First-principles data

CrCo4 (I4/m), (110) surface, 3.9 Å slab; SevenNet-0 (machine-learned potential); surface energy 2.51 J/m2
TaRu2In (Fm-3m), (110) surface, 8.9 Å slab; HSE06 (remark: doubtful: it includes the strain energy of another functional's geometry); surface energy 2.52 J/m2
MgScPt (Pnma), (001) surface, 4.1 Å slab; PBEsol; surface energy 1.15 J/m2
Bi3GaO6 (P2_1/c), (001) surface, 12.2 Å slab; HISS+SOC (remark: doubtful: it includes the strain energy of another functional's geometry); surface energy 0.40 J/m2
SrZrPI (R3m), (11-20) surface, 4.0 Å film; PET-MAD-S 1.6 (machine-learned potential); surface energy 0.72 J/m2
TlCuTiTe3 (P2_1/m), (010) surface, 5.8 Å slab; HSE06 (remark: doubtful: it includes the strain energy of another functional's geometry); surface energy 0.39 J/m2
Hf2Ni2Sn (P4_2/mnm), (101) surface, 9.7 Å slab; MACE-MPA-0 (machine-learned potential); surface energy 1.49 J/m2
HgBiAs (P3m1), (11-20) surface, 10.2 Å slab; r2SCAN+SOC (remark: doubtful: it includes the strain energy of another functional's geometry); surface energy 0.22 J/m2
NaPrO2 (I4_1/amd), (001) surface, 5.4 Å slab; PBEsol; surface energy 0.60 J/m2
YSc2Hf3N6 (C2/m), (010) surface, 4.8 Å slab; r2SCAN+D3(BJ)+SOC (remark: doubtful: it includes the strain energy of another functional's geometry); surface energy 3.61 J/m2
BaInAlTe4 (P4/nbm), (100) surface, 12.8 Å slab; r2SCAN; surface energy 0.21 J/m2
Nb4CuGaC2 (P-6m2), (11-20) surface, 7.8 Å slab; MACE-MPA-0 (machine-learned potential); surface energy 2.02 J/m2
Sr2InReO6 (P2_1/c), (010) surface, 8.6 Å slab; r2SCAN; surface energy 1.33 J/m2
In6Ga2Bi (C2/m), (010) surface, 9.4 Å film; HISS (remark: doubtful: it includes the strain energy of another functional's geometry); surface energy 0.37 J/m2
MnAu3 (P63/mmc), (0001) surface, 7.0 Å film; optPBE-vdW (remark: not the ground state; doubtful: it includes the strain energy of another functional's geometry); surface energy 0.89 J/m2
La2Fe2Al2C (C2/m), (010) surface, 10.5 Å slab; HSE06 (remark: doubtful: it includes the strain energy of another functional's geometry); surface energy 1.65 J/m2